{"formula": "ordered CuBSe1.5S0.5", "sg": "C2", "case": "hole-type charge carriers", "xc": "r2SCAN + spin-orbit coupling", "Seebeck coefficient (1e+18 cm⁻³ doping, 600 K) [μV K⁻¹]": 566, "Seebeck coefficient (1e+19 cm⁻³ doping, 600 K) [μV K⁻¹]": 371, "Seebeck coefficient (1e+20 cm⁻³ doping, 600 K) [μV K⁻¹]": 200, "Seebeck coefficient (1e+21 cm⁻³ doping, 600 K) [μV K⁻¹]": 110}
{"formula": "Pb2Te3", "sg": "C2/c", "xc": "r2SCAN+rVV10", "remark": "without LO-TO splitting", "highest Γ-point phonon frequency [1/cm]": 164}
{"formula": "pyrochlore Lu2Ti2O7", "case": "free carriers (electrons)", "xc": "HSE06 + spin-orbit coupling", "Seebeck coefficient (1e+18 cm⁻³ doping, 300 K) [μV K⁻¹]": -507, "Seebeck coefficient (1e+19 cm⁻³ doping, 300 K) [μV K⁻¹]": -313, "Seebeck coefficient (1e+20 cm⁻³ doping, 300 K) [μV K⁻¹]": -152, "Seebeck coefficient (1e+21 cm⁻³ doping, 300 K) [μV K⁻¹]": -68}
{"formula": "δ-Y2S3", "sg": "P2_1/m", "case": "free carriers (electrons)", "xc": "r2SCAN + spin-orbit coupling", "(S²σ/τ)_max at room temperature [×10¹⁰ W/(m K² s)]": 3.3, "(S²σ/τ)_max at T = 600 K [×10¹⁰ W/(m K² s)]": 8.3, "(S²σ/τ)_max at T = 900 K [×10¹⁰ W/(m K² s)]": 14}
{"formula": "C8H8Cl2CoN2S2", "sg": "C2/c", "xc": "r2SCAN+rVV10", "average on-site force constant of N [N/m]": 865, "average on-site force constant of H [N/m]": 245, "average on-site force constant of Co [N/m]": 168, "average on-site force constant of C [N/m]": 755, "average on-site force constant of S [N/m]": 237, "average on-site force constant of Cl [N/m]": 63}
{"formula": "Ca3AuIn3Ge2", "sg": "P-62m", "xc": "PBEsol + spin-orbit coupling", "energy of the highest-frequency phonon mode [meV]": 25}
{"formula": "Sr5Mn3O12F", "sg": "P6_3/m", "xc": "r2SCAN+U", "per cent change in a-axis length for a unit-cell volume change of 1 per cent": 0.37, "percentage lattice strain Δc/c at 1% volume dilatation": 0.27}
{"formula": "FeZrF6", "sg": "Immm", "xc": "r2SCAN+U", "average volume per atom [Å^3/atom]": 16.9}